## Ru(CH₃CH(CH₂)CH₃)F₄ on Al/Ru-terminated RuAl(110)
optB88-vdW//rev-vdW-DF2 results
remark: the same calculation in rev-vdW-DF2 missed its lab check; some starts fell apart, so it may be short-lived
E_form using solid Ru and CH₄, HF and H₂ gases as references: 0.55 eV

## β-Si₃N₄(0001) slab with 6.0 OH and 6.0 NH surface sites per nm², reaction O-H* + InMe3 → O-InMe2* + CH4 (first ligand exchange), 1.50 nm² surface cell
rev-vdW-DF2//r2SCAN+rVV10 results
remark: r2SCAN+rVV10 missed its lab check on barriers
reaction barrier with respect to the adsorbed initial state: 0.52 eV
TS energy relative to isolated reactants: -0.15 eV
E_a,rev (from adsorbed products): 1.52 eV
maximum rise in energy from any state to a later one on the full reaction and desorption profile: 0.52 eV